O at an interstitial site in a-InGaZnO4, at a site where it rests at charge 0 as a peroxide ion, with O bonded to In at 2.24 Å, In at 2.25 Å, In at 2.30 Å, and O bonded to Ga at 2.09 Å, Ga at 2.32 Å / HSE (remark: a learned potential made the glass; not checked against measurements, and a related check on crystals missed; a single hole may be bound too weakly; one site in one model) / defect correlation energy U_eff -0.23 eV
N on O's site in amorphous In-Ga-Zn oxide (In:Ga:Zn = 2:3:1), at an O site originally bonded to Ga at 1.98 Å, In at 2.14 Å, In at 2.20 Å, In at 2.28 Å / HSE06 (relaxed in HSE06) (remark: a learned potential made the glass; not checked against measurements, and a related check on crystals missed; one site in one model) / defect correlation energy U_eff -1.24 eV
interstitial O in amorphous In-Ga oxide (In:Ga = 1:2), at a site where it rests at charge 0 as a peroxide ion, with O bonded to Ga at 1.90 Å, Ga at 1.97 Å, and O bonded to In at 2.15 Å, In at 2.26 Å / r²SCAN (remark: a learned potential made the glass; not checked against measurements, and a related check on crystals missed; a single hole may be bound too weakly; one site in one model) / defect correlation energy U_eff -0.08 eV
interstitial C near the interface of SiO2 on the polar faces of 4H-SiC, 3.3 Å into the amorphous SiO2 from interface 1, the Si face, (0001), of 4H-SiC against SiO2, bonded to 1 O + 1 Si at charge +2, bonded to 1 O + 2 Si at charge -2 / r²SCAN (remark: one site in one model; a lower electronic state wasn't relaxed; includes a wider rearrangement of the stack; the same calculation in HSE06 missed its lab check) / effective correlation energy U_eff at charge state -1 1.27 eV
an N vacancy near the interface of Si3N4 on Si(001), 3.2 Å into the amorphous Si3N4 from interface 1, at a site bonded to 3 Si / r²SCAN (remark: one site in one model; the defect moves or rebonds away from this site; the same calculation in HSE06 missed its lab check) / effective correlation energy U_eff at charge state 0 -0.09 eV
amorphous In-Ga-O (In:Ga = 1:5) containing one interstitial O2 molecule, at a site beside a void where it rests at charge 0 as a triplet O2 molecule, with O bonded to no metal, and O bonded to no metal / r²SCAN (remark: a learned potential made the glass; not checked against measurements, and a related check on crystals missed; one site in one model) / defect correlation energy U_eff 0.21 eV
O vacancy near the amorphous Al2O3/amorphous In3GaZn2O8 interface, 6.8 Å into the amorphous In3GaZn2O8 from interface 1, at a site bonded to 1 Ga + 1 In + 2 Zn / r²SCAN (remark: one site in one model; includes a wider rearrangement of the stack; not converged with the cell's size; an unsure charge correction; a lower structure may be missing; the same calculation in HSE06 missed its lab check) / effective correlation energy U_eff at charge state +1 0.02 eV
a Si vacancy near the interface of SiO2 on Si(001) (model 3), 2.0 Å into the Si from interface 2, at a site bonded to 4 Si / HSE (remark: one site in one model; a nearby site is lower; a lower state of another sort isn't counted; the defect moves or rebonds away from this site; includes a wider rearrangement of the stack; not converged with the cell's size; this method missed its lab check) / effective correlation energy U_eff at charge state +1 -1.19 eV
O vacancy near the amorphous Al2O3/amorphous InGa3Zn2O8 interface, 0.7 Å into the amorphous Al2O3 from interface 1, at a site bonded to 3 Al / r²SCAN (remark: one site in one model; a lower structure may be missing; the same calculation in HSE06 missed its lab check) / effective correlation energy U_eff at charge state +1 -1.03 eV
O vacancy near the interface between monoclinic ZrO2(001) and amorphous SiO2, ZrO2 on top, 4.9 Å into the amorphous SiO2 from interface 1, at a site bonded to 2 Si / HISS (remark: one site in one model; the same calculation in HSE06 missed its lab check) / effective correlation energy U_eff at charge state +1 -0.79 eV
an interstitial O2 molecule in amorphous In-Ga oxide (In:Ga = 1:1), at a site beside a void where it rests at charge 0 as a triplet O2 molecule, with O bonded to no metal, and O bonded to no metal / r²SCAN (remark: a learned potential made the glass; not checked against measurements, and a related check on crystals missed; one site in one model) / defect correlation energy U_eff 0.46 eV
one N atom replacing one O atom in amorphous In-Zn oxide (In:Zn atomic ratio 1:3), at an O site originally bonded to Zn at 1.96 Å, Zn at 1.96 Å, Zn at 1.99 Å, In at 2.18 Å / HISS (remark: a learned potential made the glass; not checked against measurements, and a related check on crystals missed; a single hole may be bound too weakly; one site in one model; may include the glass's own relaxation) / defect correlation energy U_eff 0.49 eV
near-interface As dangling bond back-bonded to one Al, one Ga and one In in Al2O3/As-terminated In0.5Ga0.5As(001), 1.1 Å into the In0.5Ga0.5As from interface 1, the upper As-terminated (001) face of In0.5Ga0.5As against Al2O3 / HSE (remark: one site in one model; this method failed its lab check on Si and SiC) / effective correlation energy U_eff at charge state 0 0.06 eV
an interstitial O2 molecule in amorphous Ga-Zn oxide (Ga:Zn = 1:5), at a site beside a void where it rests at charge 0 as a triplet O2 molecule, with O bonded to Zn at 2.29 Å, and O bonded to Zn at 2.44 Å / HISS (remark: a learned potential made the glass; not checked against measurements, and a related check on crystals missed; one site in one model; includes a lasting rearrangement of the glass) / defect correlation energy U_eff 0.24 eV
a regular O atom (as a self-trapping site) near the interface of amorphous HfO2 on amorphous In3GaZn2O8, 6.2 Å into the amorphous HfO2 from interface 2, at a site bonded to 2 Hf / HISS (remark: one site in one model; the same calculation in HSE06 missed its lab check) / effective correlation energy U_eff at charge state +1 -0.59 eV
interstitial-type O defect near the boundary of non-crystalline HfO2 on non-crystalline InGaZnO4, 1.8 Å into the amorphous HfO2 from interface 1, bonded to 3 Hf at charge +2, bonded to 1 Ga + 2 Hf + 1 In at charge -2 / HSE (remark: one site in one model; the defect moves or rebonds away from this site; its depth differs with its charge; this method missed its lab check) / effective correlation energy U_eff at charge state -1 -1.88 eV
interstitial O near the interface of Al2O3 on GaN(0001), 3.1 Å into the amorphous Al2O3 from interface 1, the Ga face, (0001), of GaN against Al2O3, bonded to 2 Al + 1 O at charge 0, bonded to 3 Al at charge -2 / TASK (remark: one site in one model; the same calculation in HSE06 missed its lab check) / effective correlation energy U_eff at charge state -1 -0.30 eV
a Si dangling bond (backed by two Si and one O) near the interface of Al-doped HfO2/SiO2 on Si(001), 0.6 Å into the Si from interface 1, the upper (001) face of Si against SiO2 / HSE (remark: one site in one model; this method failed its lab check) / effective correlation energy U_eff at charge state 0 0.89 eV
single O2 molecule in an interstitial position in amorphous Ga2O3, at a site beside a void where it rests at charge 0 as a triplet O2 molecule, with O bonded to no metal, and O bonded to no metal / r²SCAN (remark: a learned potential made the glass; not checked against measurements, and a related check on crystals missed; one site in one model) / defect correlation energy U_eff -0.62 eV
interstitial O near the interface of amorphous SiO2 on amorphous InGaZnO4 (model 2), 1.1 Å into the amorphous InGaZnO4 from interface 2, bonded to 2 In + 1 Zn at charge +2, bonded to 2 In + 1 Zn at charge -2 / TASK (remark: one site in one model; the defect moves or rebonds away from this site; the same calculation in HSE06 missed its lab check) / effective correlation energy U_eff at charge state +1 0.69 eV
interstitial O in amorphous Ga-Zn oxide (Ga:Zn = 1:2), at a site where it rests at charge 0 as a peroxide ion, with O bonded to Ga at 1.89 Å, Zn at 2.03 Å, and O bonded to Zn at 2.05 Å, Zn at 2.23 Å, Zn at 2.24 Å / DD-PBE0 (remark: a learned potential made the glass; not checked against measurements, and a related check on crystals missed; a single hole may be bound too weakly; one site in one model) / defect correlation energy U_eff -0.26 eV
N vacancy near the interface of Si3N4 on polar GaN surfaces, 5.3 Å into the amorphous Si3N4 from interface 2, the N face, (000-1), of GaN against Si3N4, at a site bonded to 3 Si / HISS (remark: one site in one model; includes a wider rearrangement of the stack; the defect moves or rebonds away from this site; not converged with the cell's size; the same calculation in HSE06 missed its lab check) / effective correlation energy U_eff at charge state +2 -0.91 eV
self-trapped hole center in the peroxide configuration (q = +2) in amorphous In-Ga-Zn oxide (2:1:1 cation ratio), on atoms within a few Å of an O site at the top of the valence band, originally bonded to Ga at 1.88 Å, Zn at 1.88 Å, Zn at 1.91 Å / HSE (remark: a learned potential made the glass; not checked against measurements, and a related check on crystals missed; a single hole may be bound too weakly; one site in one model) / defect correlation energy U_eff -0.65 eV
interstitial O in amorphous In-Ga-Zn-O with an In:Ga:Zn atomic ratio of 4:2:3, at a site where it rests at charge 0 as a peroxide ion, with O bonded to Ga at 1.89 Å, Zn at 2.09 Å, and O bonded to Ga at 2.05 Å, Zn at 2.25 Å, In at 2.40 Å / DD-PBE0 (remark: a learned potential made the glass; not checked against measurements, and a related check on crystals missed; a single hole may be bound too weakly; one site in one model) / defect correlation energy U_eff -1.55 eV